r2SCAN predicts that CaLaNS in R3m has an absolute value of the nuclear quadrupole coupling constant of lanthanum of 33.1 MHz, a highest NQR transition frequency for La of 7.08 MHz, an EFG V<sub>zz</sub> (N) of 1.09 ×10²¹ V/m², a η of the EFG at N of 0.00, an absolute value of the nuclear quadrupole coupling constant of nitrogen of 0.537 MHz and a highest NQR transition frequency for N of 0.403 MHz. r2SCAN+rVV10 gives NbIBr<sub>3</sub>Cl in #2 an absolute value of the nuclear quadrupole coupling constant of iodine of 388 MHz, a highest NQR transition frequency for I of 106 MHz, an EFG V<sub>zz</sub> (Cl) of 7.11 ×10²¹ V/m², a η of the EFG at Cl of 0.07, an absolute value of the nuclear quadrupole coupling constant of chlorine of 14.1 MHz and a highest NQR transition frequency for Cl of 7.03 MHz. r2SCAN+U predicts that CuCrAsO<sub>6</sub> in #102 has an absolute value of the nuclear quadrupole coupling constant of chromium of 30.8 MHz, a highest NQR transition frequency for Cr of 15.4 MHz, an EFG V<sub>zz</sub> (As) of 1.21 ×10²¹ V/m², a η of the EFG at As of 0.95, an absolute value of the nuclear quadrupole coupling constant of arsenic of 9.08 MHz and a highest NQR transition frequency for As of 5.18 MHz. r2SCAN+rVV10 gives CsK<sub>2</sub>Sn<sub>2</sub>Br<sub>7</sub> in #44 an absolute value of the nuclear quadrupole coupling constant of potassium of 2.35 MHz, a highest NQR transition frequency for K of 1.30 MHz, an EFG V<sub>zz</sub> (Sn) of -9.74 ×10²¹ V/m² and a η of the EFG at Sn of 0.67. r2SCAN predicts that BaBi2O6 in Fddd has an absolute value of the nuclear quadrupole coupling constant of bismuth of 144 MHz and a highest NQR transition frequency for Bi of 22.9 MHz. r2SCAN predicts that TaV<sub>2</sub>Ga<sub>2</sub> in #127 has an absolute value of the nuclear quadrupole coupling constant of vanadium of 3.01 MHz, a highest NQR transition frequency for V of 0.609 MHz, an EFG V<sub>zz</sub> (Ga) of 4.32 ×10²¹ V/m², a η of the EFG at Ga of 0.94, an absolute value of the nuclear quadrupole coupling constant of gallium of 17.9 MHz and a highest NQR transition frequency for Ga of 10.2 MHz. r2SCAN predicts that K<sub>2</sub>PtIn<sub>2</sub>O<sub>6</sub> in #12 has an absolute value of the nuclear quadrupole coupling constant of indium of 180 MHz and a highest NQR transition frequency for In of 30.0 MHz. r2SCAN gives Mn<sub>3</sub>Al<sub>9</sub>Ge in #194 an absolute value of the nuclear quadrupole coupling constant of germanium of 63.3 MHz and a highest NQR transition frequency for Ge of 10.5 MHz. r2SCAN predicts that Zr3NbCu2 in P4/mmm has an absolute value of the nuclear quadrupole coupling constant of copper of 9.29 MHz and a highest NQR transition frequency for Cu of 4.64 MHz. r2SCAN gives ZrCrAl in #74 an absolute value of the nuclear quadrupole coupling constant of chromium of 8.88 MHz, a highest NQR transition frequency for Cr of 4.49 MHz, an EFG V<sub>zz</sub> (Al) of 1.51 ×10²¹ V/m², a η of the EFG at Al of 0.34, an absolute value of the nuclear quadrupole coupling constant of aluminum of 5.37 MHz and a highest NQR transition frequency for Al of 1.57 MHz. r2SCAN gives ScZrNiCu in #38 an absolute value of the nuclear quadrupole coupling constant of zirconium of 6.29 MHz, a highest NQR transition frequency for Zr of 1.69 MHz, an EFG V<sub>zz</sub> (Ni) of 4.07 ×10²¹ V/m², a η of the EFG at Ni of 0.59, an absolute value of the nuclear quadrupole coupling constant of nickel of 15.9 MHz and a highest NQR transition frequency for Ni of 8.42 MHz. r2SCAN+U+rVV10 gives CuCr(NH3)4O4 in C2/c an absolute value of the nuclear quadrupole coupling constant of chromium of 2.01 MHz and a highest NQR transition frequency for Cr of 1.08 MHz.